First-principles data

Nb5Mo5Si6 in Cm, (51-2) surface plane | r2SCAN meta-GGA | surface energy: 2.5 J/m²